Computed values

Q: What does r2SCAN molecular dynamics give for the recoil ejection of NH2 from the surface of Si(100)-(2×1), with one NH2 and one H on each dimer, and every NH2 on the same side of the row (kick along the outward normal to the group NH2 as a whole, which has 1 N-Si bond to the surface and whose N lies 0.61 Å below the highest atom, 1.18 nm² cell at 0 K, one trajectory after a recoil of 4.814 eV)?
A: The Δr_max of the slab atoms as the ejected NH2 comes clear is 0.39 Å.